DFT results

reaction MoH2Cp2* → MoHCp2* + H* on Si-terminated tetragonal MoSi2(112) precovered with 6.1 Cl per nm², slab area 1.65 × 10⁻¹⁴ cm² per cell / rev-vdW-DF2 (remark: this method missed its lab check on clean surfaces' barriers; the surface itself rearranges; the layer rearranges into a higher form than its reference, and a lower one may exist; the search may have missed a lower arrangement of the layer; may include a further rebuilding of the surface; getting through the layer probably has a higher barrier; it binds differently on the clean surface) / energy of the transition state less that on the clean surface, both relative to the gas 0.51 eV
wurtzite GaN, F interstitial defect next to Mn at the Ga position (F$_{\mathrm{i}}$–Mn$_{\mathrm{Ga}}$), charge -1, spin 2, about Cs symmetry, nucleus: Mn with 1 F at 1.82 Å and 4 N at 1.95 to 2.08 Å, part of the defect and with the most spin / hybrid DFT (HSE06) / net spin on the atom (in its Voronoi cell) 3.782 electrons / net s spin on the atom (in its PAW sphere) 0.025 electrons / net p spin on the atom (in its PAW sphere) 0.056 electrons / net d spin on the atom (in its PAW sphere) 3.627 electrons
baddeleyite (ZrO$_{2}$), Pd at the Zr position (Pd$_{\mathrm{Zr}}$), net magnetization 0 μB (q = -2), 1 μB (q = -3) / hybrid DFT (HSE06) / mass-weighted displacement ΔQ between the charge states (-2/-3) 1.96 amu^½ Å / largest displacement of an atom between the charge states (-2/-3) 0.21 Å
O$_{2}$ as a molecular interstitial in an amorphous oxide with cation composition In:Zn = 1:2, at a site beside a void where it rests at charge 0 as a triplet O2 molecule, with O bonded to Zn at 2.25 Å, Zn at 2.41 Å, and O bonded to no metal / HSE06 (relaxed in HSE06) (remark: a learned potential made the glass; not checked against measurements, and a related check on crystals missed; one site in one model; includes a lasting rearrangement of the glass) / transition level below conduction band (-1/-2) 0.47 eV
the gas-phase protolysis MoI4 + HCl → MoClI3 + HI / r²SCAN-D4//ωB97X-D3(BJ) (remark: the same calculation in ωB97M-V missed its lab check on transition metals' reaction enthalpies) / reaction enthalpy at 298 K 6.0 kJ/mol
the reaction CH3CHCH2* → CH3CHCH* + H* on Al-terminated Ni2Al3(10-11) / rev-vdW-DF2 (remark: not checked against measurements) / reaction energy (each species adsorbed separately) 0.39 eV
OH-covered bixbyite In$_{2}$O$_{3}$(111), bridging OH site density 3.4 per nm², reaction OH* + H2S → SH* + H2O (surface group's replacement), slab model with a 1.78 nm² lateral cell / r²SCAN+rVV10 / zero-point correction to the adsorption energy before reaction 0.08 eV
HfO$_{2}$($\bar{1}$11) (monoclinic, hydroxylated, terminal OH 2.3/nm², bridging OH 2.3/nm²), band of the bend of OH bonded to two Hf (mixed with the Hf-O stretch of OH bonded to two Hf; the lower in wavenumber of 2 such; one mode per cell) at the reacting site before the step O-HfCl3* + H2O → O-HfCl2(OH)* + HCl (earlier: HfCl4 binds at O-H and loses Cl as HCl), computational cell 1.3 nm² in area / DFT-PBEsol (remark: not checked against measurements) / infrared intensity (per cell, field normal to the surface) 29 km/mol
Ag interstitial in carbon-doped oxide (SiCOH) with CH3:Si = 2:3, net charge -1, Fermi energy at midgap, cell average over ground-state sites / DD-PBE0 on r²SCAN geometries (remark: not checked against measurements; the glass is a bond-switching model) / solution energy (against a free Ag atom) 2.46 eV
BN (F-43m), Ti on B's site, charge 0, spin 1/2, about D2d symmetry, nucleus: B with 4 N at 1.52 to 1.58 Å, 2.62 Å from the atom with the most spin, mean of 8 alike / hybrid DFT (HSE06) / quadrupole coupling eQVzz/h of ¹¹B 0.40 MHz / field-gradient asymmetry η 0.34 / net spin on the atom (in its Voronoi cell) 0.008 electrons / net s spin on the atom (in its PAW sphere) 0.002 electrons / net p spin on the atom (in its PAW sphere) 0.004 electrons
ferroelectric Pca2_1 Hf$_{0.5}$Zr$_{0.5}$O$_{2}$(001) film sandwiched between Ta-terminated TaN(111) electrodes under short-circuit conditions, 8 cation layers, ordered alloy, rock-salt TaN pseudomorphic to the film, abrupt, single domain, P = 0 for cubic fluorite, 1/2 O vacancy per outermost top-interface cation, P pointing at the top interface / PBEsol on r²SCAN+rVV10 geometries (remark: not checked against measurements; an electrode reconstructed) / out-of-plane electric field in the film (negative if it opposes the polarization) -1.8 MV/cm
Si$_{2}$N$_{2}$O/Si(001), O atom (bonded to 3 Si at 1.77 to 1.87 Å; 0.7 Å from the defect's centre; 3.2 Å into the amorphous Si2N2O from the interface) at an N vacancy (charge +1; 2.7 Å into the amorphous Si2N2O from the interface) in a stack / PBEsol ΔSCF on HSE06 geometries (remark: atoms' shifts narrowly missed their lab check; one small model of the interface; atoms move off their sites) / core-level O 1s binding-energy shift (relative to the same atom without the defect) 1.95 eV / initial-state part of the O 1s shift (relative to the same atom without the defect) 2.28 eV / final-state (screening) part of the O 1s shift (relative to the same atom without the defect) -0.33 eV
freestanding anatase (I41/amd) TiO$_{2}$ (101) slab with 6 cation layers, bare 2×1 supercell of 39 Å² with 2 Dy substituting for Ti and 1 O vacancy, dopants in cation layer 2 from the surface / PBEsol on r²SCAN+rVV10 geometries (remark: the same calculation in r2SCAN+rVV10 missed its lab check) / segregation energy from the film's middle (negative if favorable) -0.172 eV per Dy
(2×1)-reconstructed Si(100) surface with each dimer atom capped by a single H, band of the umbrella of CH3 bonded to O (3 modes per cell) at the reacting site after the step Si-H* + Hf(OMe)4 → Si-Hf(OMe)3* + MeOH, computational cell 1.2 nm² in area / r²SCAN+rVV10 (remark: not checked against measurements; the product may have lower forms) / infrared intensity (per cell, field normal to the surface) 1.7 km/mol
HfO2/SiO2 on Si(110), Hf atom (bonded to 6 O at 1.94 to 2.70 Å; 2.3 Å from the defect's centre; 1.4 Å into the amorphous HfO2 from the SiO2/HfO2 interface nearest the channel's upper face) at an O vacancy (charge +2; 0.6 Å into the amorphous SiO2 from the SiO2/HfO2 interface nearest the channel's upper face) in a stack / HSE06 ΔSCF (remark: atoms' shifts narrowly missed their lab check; one small model of the interface; includes a wider rearrangement of the stack; a final state kept from drawing electrons into an empty level; the frozen core made Hf's shifts 21% too large in test molecules) / core-level Hf 4f binding-energy shift (relative to the mean line inside the amorphous HfO2 without the defect) 1.09 eV
surface reaction SiH$_{3}$N(CH$_{3}$)$_{2}$* → SiH$_{2}$N(CH$_{3}$)$_{2}$* + H* over Si-terminated CoSi$_{2}$(111) with a preadsorbed cyclopentadienyl density of 4.0 per nm², slab area 1.49 × 10⁻¹⁴ cm² per cell / r²SCAN+rVV10//rev-vdW-DF2 (remark: the same calculation in rev-vdW-DF2 missed its lab check on clean surfaces' barriers; an adsorbed state may be short-lived; the layer has a lower arrangement that the search missed; the saddle has no imaginary mode on a rigid slab; the layer rearranges into a higher form than its reference, and a lower one may exist) / activation barrier from the adsorbed reactant 1.11 eV
step H$_{2}$O* → OH* + H* on DMPD-precovered Ru(10$\bar{1}$5) (1.2 DMPD/nm²), 1.69 nm² cell, dmpd: 2,4-dimethylpentadienyl / r²SCAN+rVV10//rev-vdW-DF2 (remark: the same calculation in rev-vdW-DF2 missed its lab check on clean surfaces' barriers; any barrier to entering the layer is left out) / energy of the transition state relative to the gas-phase reactant -0.35 eV
amorphous phase of In-Ga-Zn-O with 3:2:1 cation stoichiometry, O atom (neighbours Ga at 1.95 Å (which has 4 O), Zn at 2.09 Å (5 O), In at 2.20 Å (5 O), In at 2.23 Å (6 O); 2.53 Å from the defect) at an O vacancy holding one H (charge +1; as H on metal; the missing O was bonded to 1 In, 1 Ga and 1 Zn; nearest metals Ga at 1.8 Å, In at 2.1 Å, Zn at 2.3 Å, Ga at 3.1 Å and In at 3.7 Å) / LAK on r²SCAN geometries (remark: such values missed their lab check; a learned potential made the glass) / quadrupole coupling C_Q of ¹⁷O 2.49 MHz / field-gradient asymmetry η 0.55
Ge(100)-(2×1), with one H on each dimer atom, reaction Ge-H* + MgCp2 → Ge-Mg(C5H5)* + CpH (ligand exchange on a hydrogen-ended surface), 1.28 nm² cell / r²SCAN+rVV10 / length of the new Mg-Ge bond in the product 2.56 Å
(Na, Y)-codoped ZnO in the rocksalt structure (8.33% and 8.33% of cation sites, respectively), fully relaxed, single Zn$_{40}$Na$_{4}$Y$_{4}$O$_{48}$ SQS / DFT-PBEsol (remark: the same calculation in r2SCAN+rVV10 missed its lab check) / energy relative to the wurtzite phase 109.2 meV per formula unit
AlH2(N(CH3)3) adsorbed on Al/Cu-terminated θ-CuAl2(101) / rev-vdW-DF2 / shortest bond from adsorbate Al to surface Cu 2.48 Å / shortest bond from adsorbate Al to surface Al 2.77 Å / shortest bond from adsorbate H to surface Al 1.80 Å / Al-N bond length within the adsorbate 2.10 Å / longest C-N bond length within the adsorbate 1.49 Å / longest Al-H bond length within the adsorbate 1.73 Å
isolated Pt adatom on Ir(111) under 1.5% biaxial compressive strain / RPBE (remark: the same calculation in r2SCAN+rVV10 missed its lab check on metal adatoms) / adsorption energy from the free atom (negative if bound) -4.193 eV
IrSi (Pnma), Au migration by the vacancy mechanism, on Ir's site, paired with a vacancy of Ir, axes b < a < c / DFT (r2SCAN) (remark: this method missed its lab check; an upper bound) / activation energy of diffusion at a fixed vacancy concentration 3.14 eV
Nb6 on θ-TaN(0001) terminated by a full NH layer in place of the next N, lowest-energy 3D or upright configuration / DFT-PBEsol (remark: an idealized termination) / shortest Nb-Nb distance within the cluster 2.41 Å / shortest distance to a surface N atom 2.06 Å / net Bader charge on the cluster 2.43 e / net Hirshfeld spin moment on the cluster 0.0 μB / adhesion energy against the free cluster frozen in this shape (positive if bound) 8.19 eV